a single Nb adatom on Au(111); r2SCAN+rVV10; shortest distance to an Au atom at the transition state of the lowest-barrier hop 2.59 Å; height above the topmost atom of the clean surface at the saddle point of the lowest-barrier hop 1.85 Å; q_Bader(TS), lowest-barrier hop 1.07 e; abs(μ_spin) on the adatom (Hirshfeld, easiest-hop saddle) 2.48 μB